Q: What does HSE06 ΔSCF on r2SCAN+rVV10 geometries give for a surface Hf atom (bonded to 3 O and 4 F, and to F of the adsorbate; 2.1 Å below the adsorbate-free surface's top heavy atom) beside intact adsorbed BF3 on surface-fluorinated (1̄11)-oriented monoclinic HfO₂ (fluorine areal density 18.3 nm⁻²) (coverage 0.76 per nm²) (remark: its lab check passed, but had no case like this; the surface is metastable, as it has a lower form; a bond of the surface opens; less sure for a transition metal in a compound)?
A: The core-level Hf 4f7/2 binding-energy shift (relative to the substrate's own line) is 1.15 eV.

Q: What does HSE06 ΔSCF on r2SCAN+rVV10 geometries give for a Hf atom (bonded to 4 N, and to 2 O of the surface) of intact adsorbed Hf(NMe2)4 on (001)-oriented anatase TiO₂ after surface hydroxylation (4.7 × 10¹⁴ terminal OH groups/cm²) (coverage 0.78 per nm²) (remark: not checked against measurements; the real surface's full reconstruction is left out; at best metastable, as a reacted form is lower; less sure for a transition metal in a compound)?
A: The core-level Hf 4f7/2 binding-energy shift (relative to Hf bonded to 4 N in gaseous Hf(NMe2)4) is 1.26 eV.

Q: What does r2SCAN ΔSCF on r2SCAN+rVV10 geometries give for a Hf atom (in C6H18HfN3; bonded to 3 N, and to As of the surface) of the adsorbed product of the step Hf(NMe2)4 → Hf(NMe2)3* + NMe2* on bare InAs(110) (coverage 0.64 per nm²) (remark: not checked against measurements; the product may have lower forms; less sure for a transition metal in a compound)?
A: The core-level Hf 4f7/2 binding-energy shift (relative to Hf bonded to 4 N in gaseous Hf(NMe2)4) is 0.00 eV, the initial-state part of the Hf 4f7/2 shift (relative to Hf bonded to 4 N in gaseous Hf(NMe2)4) is 1.41 eV and the final-state (screening) part of the Hf 4f7/2 shift (relative to Hf bonded to 4 N in gaseous Hf(NMe2)4) is -1.41 eV.

Task: estimate the PBEsol ΔSCF on r2SCAN+rVV10 geometries result for a Hf atom (bonded to 4 N, and to 2 Ge of the surface) of intact adsorbed Hf(NMe2)4 on unpassivated germanium (100) in the p(2×2) tilted-dimer structure (coverage 0.78 per nm²) (remark: not checked against measurements; less sure, as electrons probably drifted into a level that the hole pulls down; less sure for a transition metal in a compound).
Answer: core-level Hf 4f7/2 binding-energy shift (relative to Hf bonded to 4 N in gaseous Hf(NMe2)4) 0.74 eV

Task: estimate the r2SCAN ΔSCF on r2SCAN+rVV10 geometries result for a Hf atom (in C8H20HfN2; bonded to 2 N, and to 2 O of the surface) of the adsorbed product of the step O-Hf(NEt2)3* + H → O-Hf(NEt2)2* + HNEt2 (earlier: Hf(NEt2)4 binds at O-H and loses NEt2 as HNEt2) on α-cristobalite SiO2(101) with 4.9 single silanols per nm² (coverage 0.61 per nm²) (remark: not checked against measurements; the product may have lower forms; about the mean of a spin-split line; less sure for a transition metal in a compound).
Answer: core-level Hf 4f7/2 binding-energy shift (relative to Hf bonded to 4 N in gaseous Hf(NEt2)4) 0.41 eV, initial-state part of the Hf 4f7/2 shift (relative to Hf bonded to 4 N in gaseous Hf(NEt2)4) 1.02 eV and final-state (screening) part of the Hf 4f7/2 shift (relative to Hf bonded to 4 N in gaseous Hf(NEt2)4) -0.61 eV

Q: What does PBEsol ΔSCF on r2SCAN+rVV10 geometries give for a Hf atom (in C13H17HfO; bonded to O and 10 C, and to O of the surface) of reacted Hf(MeCp)2Me(OMe) (split into C13H17HfO (on O) and CH3 (on Cu)) on bare (111) face of Cu₂O (coverage 0.81 per nm²) (remark: not checked against measurements; another termination may be more stable; the surface is metastable, as it has a lower form; includes a rearrangement of the slab; other products may be lower; less sure, as electrons probably drifted into a level that the hole pulls down; less sure for a transition metal in a compound)?
A: The core-level Hf 4f7/2 binding-energy shift (relative to Hf bonded to O and 11 C in gaseous Hf(MeCp)2Me(OMe)) is 0.60 eV.

Task: estimate the HSE06 ΔSCF on r2SCAN+rVV10 geometries result for a Hf atom (bonded to 4 N, and to 2 F of the surface) of intact adsorbed Hf(NMe2)4 on AlN(10-10), with one F on each top Al and one H on each top N (coverage 1.08 per nm²) (remark: not checked against measurements; less sure for a transition metal in a compound).
Answer: core-level Hf 4f7/2 binding-energy shift (relative to Hf bonded to 4 N in gaseous Hf(NMe2)4) 1.42 eV

Task: estimate the r2SCAN ΔSCF on r2SCAN+rVV10 geometries result for a Hf atom (bonded to 4 O, and to Ru of the surface) of intact adsorbed Hf(OEt)4 on clean Ru(0001) surface (coverage 0.63 per nm²) (remark: not checked against measurements; less sure for a transition metal in a compound).
Answer: core-level Hf 4f7/2 binding-energy shift (relative to Hf bonded to 4 O in gaseous Hf(OEt)4, after adding the adsorbate-free surface's work function) -1.07 eV, initial-state part of the Hf 4f7/2 shift (relative to Hf bonded to 4 O in gaseous Hf(OEt)4, after adding the adsorbate-free surface's work function) 1.59 eV and final-state (screening) part of the Hf 4f7/2 shift (relative to Hf bonded to 4 O in gaseous Hf(OEt)4, after adding the adsorbate-free surface's work function) -2.66 eV

Q: What does RPBE ΔSCF on r2SCAN+rVV10 geometries give for a Hf atom (bonded to 3 N and 5 C) of intact adsorbed HfCp(NMe2)3 on clean Pt(111) surface (coverage 0.94 per nm²) (remark: not checked against measurements; less sure for a transition metal in a compound)?
A: The core-level Hf 4f7/2 binding-energy shift (relative to Hf bonded to 3 N and 5 C in gaseous HfCp(NMe2)3, after adding the adsorbate-free surface's work function) is 1.31 eV.

Task: estimate the RPBE ΔSCF on r2SCAN+rVV10 geometries result for a Hf atom (bonded to 4 Cl, and to 3 Pd of the surface) of intact adsorbed HfCl4 on clean Pd(111) surface (coverage 0.95 per nm²) (remark: not checked against measurements; less sure for a transition metal in a compound).
Answer: core-level Hf 4f7/2 binding-energy shift (relative to Hf bonded to 4 Cl in gaseous HfCl4, after adding the adsorbate-free surface's work function) -3.25 eV

Q: What does r2SCAN ΔSCF on r2SCAN+rVV10 geometries give for a Hf atom (bonded to 4 N, and to N of the surface) of intact adsorbed Hf(NMe2)4 on bare cubic TaN(100), distorted (coverage 0.65 per nm²) (remark: not checked against measurements; the thin slab distorts; the surface is metastable, as it has a lower form; the slab is probably too thin, so it may be 0.4 eV off; less sure for a transition metal in a compound)?
A: The core-level Hf 4f7/2 binding-energy shift (relative to Hf bonded to 4 N in gaseous Hf(NMe2)4, after adding the adsorbate-free surface's work function) is -0.99 eV, the initial-state part of the Hf 4f7/2 shift (relative to Hf bonded to 4 N in gaseous Hf(NMe2)4, after adding the adsorbate-free surface's work function) is 1.67 eV and the final-state (screening) part of the Hf 4f7/2 shift (relative to Hf bonded to 4 N in gaseous Hf(NMe2)4, after adding the adsorbate-free surface's work function) is -2.66 eV.

Task: estimate the r2SCAN ΔSCF on r2SCAN+rVV10 geometries result for a Hf atom (in C6H18HfN3; bonded to 3 N, and to Ta of the surface) of the adsorbed product of the step Hf(NMe2)4 → Hf(NMe2)3* + NMe2* on bare Ta(110) (coverage 0.81 per nm²) (remark: not checked against measurements; the product may have lower forms; less sure for a transition metal in a compound).
Answer: core-level Hf 4f7/2 binding-energy shift (relative to Hf bonded to 4 N in gaseous Hf(NMe2)4, after adding the adsorbate-free surface's work function) -0.43 eV, initial-state part of the Hf 4f7/2 shift (relative to Hf bonded to 4 N in gaseous Hf(NMe2)4, after adding the adsorbate-free surface's work function) 2.27 eV and final-state (screening) part of the Hf 4f7/2 shift (relative to Hf bonded to 4 N in gaseous Hf(NMe2)4, after adding the adsorbate-free surface's work function) -2.70 eV